Calculated properties

sliding α-In$_2$Se$_3$ vdW bilayer (inner cation planes fourfold coordinated, initial stacking AcBbA BcCaB, final stacking AcBbA CaAbC), with -4% biaxial strain applied, stacking notation starts at the bottom, capitals mark anions
functional: r2SCAN+rVV10
remark: not checked against measurements; a layer's own planes slip at some shifts, so it may keep its form only by symmetry; a change to the β form may be easier than sliding
E$_{barrier}$ for interlayer sliding: 15.35 meV per unit cell
sliding energy barrier per unit area: 1.185 meV/Å^2